First-principles data

Calculations on NbMoCr2C2 (P4mm) with HSE06 yield a density of electronic states g(E) within roughly 0.4 eV on either side of the Fermi level of 0.479 states/eV per atom. With WC, we obtain for a neutral Ir vacancy in tetragonal IrPt6Pd (P4/mmm) (32-atom simulation cell) a density of electronic states g(E) within roughly 0.4 eV on either side of the Fermi level of 1.452 states/eV per atom. With HISS, we obtain for a neutral Hf antisite on the Sb site in trigonal Hf6VSb2 (P31m) (27-atom simulation cell) a density of electronic states g(E) within roughly 0.4 eV on either side of the Fermi level of 0.593 states/eV per atom. With r²SCAN, we obtain for trigonal Mo2VSnS8 (P3m1) a density of electronic states g(E) within roughly 0.4 eV on either side of the Fermi level of 0.134 states/eV per atom, a spin polarization near the Fermi level of -6.31 % and a highest spin moment of any atom of 1.076 Bohr magnetons. With r2SCAN+SOC, we obtain for a neutral Ge vacancy (next to 1 C) in monoclinic Ge3SiC (C2/m) (30-atom simulation cell) a density of electronic states g(E) within roughly 0.4 eV on either side of the Fermi level of 0.190 states/eV per atom. Calculations on a neutral Cu vacancy in tetragonal Ta4CuGa (I422) (24-atom simulation cell) with r2SCAN+SOC yield a density of electronic states g(E) within roughly 0.4 eV on either side of the Fermi level of 0.749 states/eV per atom. Calculations on monoclinic ordered BaMg0.5Zn0.5Ge (C2/m) with r2SCAN+D3(BJ)-ATM yield a density of electronic states g(E) within roughly 0.4 eV on either side of the Fermi level of 0.218 states/eV per atom. With v2-sregTM, we obtain for a neutral Ru vacancy in hexagonal MgRuAs (P-62m) (54-atom simulation cell) a density of electronic states g(E) within roughly 0.4 eV on either side of the Fermi level of 0.500 states/eV per atom. With r²SCAN, we obtain for W-site Cr in cubic Ta2WMn (Fm-3m) (x_Cr = 12.5%) a density of electronic states g(E) within roughly 0.4 eV on either side of the Fermi level of 0.639 states/eV per atom. With PBEsol, we obtain for monoclinic La3Cu2Al3 (P2_1/m) a density of electronic states g(E) within roughly 0.4 eV on either side of the Fermi level of 0.761 states/eV per atom. Calculations on triclinic Ga2Al2N3As (P1) with r2SCAN+SOC yield a density of electronic states g(E) within roughly 0.4 eV on either side of the Fermi level of 0.040 states/eV per atom. With vdW-DF2, we obtain for a neutral Ga vacancy (next to 2 Ag, 8 Ga and 2 Sn) in AgGa6Sn (P4/mmm) (32-atom cell) a density of electronic states g(E) within roughly 0.4 eV on either side of the Fermi level of 0.431 states/eV per atom.